Calculated properties

Crystal & Symmetry & System & Method & Remark & Result \\
\hline
C$_{13}$H$_{10}$N$_{4}$O$_{5}$ & C2, #5 & - & rVV10 & doubtful & hole effective mass (harmonic mean over directions) 3.401 m_e \\
BaGd$_{2}$S$_{3}$ & C2/m, #12 & - & DFT-PBEsol & - & total magnetic moment per atom 0.00 Bohr magnetons per atom \\
TaS2 & Fmm2 & - & DFT-PBEsol & - & density of electronic states g(E) within roughly 0.2 eV on either side of the Fermi level 0.771 states/eV per atom; average band velocity magnitude at E$_{F}$ 2.655 10⁵ m/s \\
VWO$_{5}$ & C2/c, #15 & - & MACE-MPA-0 (machine-learned potential) & doubtful: it relaxed to a cell whose proportions differ from the given one's by over 8% & lowest zone-centre optic mode frequency (negative when imaginary) -150.6 cm-1 \\
Ca$_{6}$Sc$_{2}$O & Fm$\bar{3}$m, #225 & - & DFT-r2SCAN & - & density of electronic states g(E) within roughly 0.2 eV on either side of the Fermi level 1.417 states/eV per atom; shear modulus (VRH average) 10.36 GPa; E$_{VRH}$ 27.85 GPa; elastic constant C$_{11}$ 34.09 GPa; elastic constant C$_{12}$ 27.61 GPa; elastic constant C$_{44}$ 21.37 GPa \\
Al7P4Sb3 & R3 & - & DFT-HSE06 & - & average electron effective mass 0.31 m_e \\
Ti$_{3}$MoCo$_{2}$Si$_{2}$Ge & Ima2, #46 & - & DFT-r2SCAN & - & V/N 13.7 Å^3/atom \\
RuCrP$_{2}$ & Pmc2$_{1}$, #26 & - & DFT-r2SCAN & - & density of electronic states g(E) within roughly 0.2 eV on either side of the Fermi level 0.701 states/eV per atom \\
ordered K$_{0.5}$Rb$_{0.5}$UO$_{3}$ & Fm$\bar{3}$m, #225 & +3% uniaxial strain along [111] & DFT-PBEsol & - & a 8.624 Å; mass per unit volume 7.223 g/cm³; ⟨d$_{NN}$⟩ 2.326 Å; shortest Rb–X distance (X in the first shell) 3.008 Å; longest Rb–X distance (X = first-shell neighbor) 3.089 Å; mean ε$_{trans}$ -1.005 % \\
K$_{5}$H$_{4}$Br & R$\bar{3}$m, #166 & - & DFT-HSE06 & - & calculated energy gap 4.59 eV \\
ordered Cs$_{1.5}$K$_{1.5}$As & R$\bar{3}$m, #166 & - & DFT-r2SCAN & - & formation enthalpy -0.27 eV atom⁻¹ \\
HfTeF$_{2}$ & Pmmn, #59 & - & DFT-HSE06 & - & calculated lowest direct band-gap energy E$_{dir}$ 1.050 eV \\
ordered In$_{0.6}$Ga$_{0.4}$Sb & I$\bar{4}$m2, #119 & +3% shear strain between [110] and [001] & DFT-PBEsol & - & ΔE vs. the undeformed cell 2.700 meV atom⁻¹; shearing stress (τ) 0.902 GPa \\
Ti$_{2}$NbVO$_{8}$F$_{2}$ & Cm, #8 & - & DFT-HSE06 & - & V/N 15.0 Å^3/atom \\
Ta$_{2}$TiSiC$_{4}$ & P3m1, #156 & - & r2SCAN+SOC & - & density of electronic states g(E) within roughly 0.2 eV on either side of the Fermi level 0.453 states/eV per atom \\
Co$_{4}$PtCu & Pmm2, #25 & - & DFT-PBEsol & - & mass per unit volume 11.93 g/cm³; ⟨d$_{NN}$⟩ 2.421 Å; a 2.579 Å; b 3.472 Å; c-axis lattice parameter 7.683 Å; avg. NN distance at the Cu site (12 neighbors) 2.574 Å \\
KFeO$_{3}$ & R$\bar{3}$, #148 & - & SOGGA & - & hole effective mass (harmonic mean over directions) 8.811 m_e; highest spin moment of any atom 2.141 μB \\
perovskite LuGaO3 & Pnma & - & HSE06@PBE & - & calculated energy gap 5.55 eV \\
β-Ge$_{3}$N$_{4}$ & P6$_{3}$/m, #176 & +2.4% shear strain between [1-100] and [11-20] & AM05 & doubtful & hole effective mass (harmonic mean over directions) 6.113 m_e \\
Sr4Hf3O10 & I4/mmm & +1% biaxial strain in the (110) plane & DFT-HSE06 & - & calculated lowest direct band-gap energy E$_{dir}$ 5.570 eV \\
Ti$_{2}$NbAl & P4/mmm, #123 & on the lattice of Ti2MoAl & mBEEF & - & density of electronic states g(E) within roughly 0.2 eV on either side of the Fermi level 0.953 states/eV per atom; average band velocity magnitude at E$_{F}$ 3.646 10⁵ m/s \\
zinc-blende BeS & F-43m & -0.75% biaxial strain in the (111) plane & optPBE-vdW & - & average electron effective mass 0.38 m_e \\
Sr$_{3}$Mg$_{2}$P$_{4}$ & C2/m, #12 & +2% biaxial strain in the (100) plane, other dimensions held & DFT-r2SCAN & - & ΔE vs. the undeformed cell 7.445 meV atom⁻¹; ⟨σ$_{∥}$⟩ (tension positive) 2.400 GPa \\
RbLiCuSe$_{2}$ & I$\bar{4}$m2, #119 & - & DFT-PBEsol & - & density of electronic states g(E) within roughly 0.2 eV on either side of the Fermi level 0.618 states/eV per atom; shear modulus (VRH average) 13.52 GPa; E$_{VRH}$ 35.40 GPa; elastic constant C$_{11}$ 52.10 GPa; elastic constant C$_{12}$ 17.67 GPa; elastic constant C$_{13}$ 27.58 GPa \\